LuCo4Ga in F-43m | DFT (PBEsol) | magnetic moment: 0.7 μB per atom
MnRh2Ga in Fm-3m, +1.5% uniaxial strain along [001] | LDA+SOC | magnetic moment: 1.0 μB per atom
ZrMn2O6 in P-31m, on the lattice of TiMn2O6 | mTASK | magnetic moment: 0.7 μB per atom
IrNi2MgB in P4/mmm, on the lattice of IrNi2InB | OFR2 | magnetic moment: 0.0 μB per atom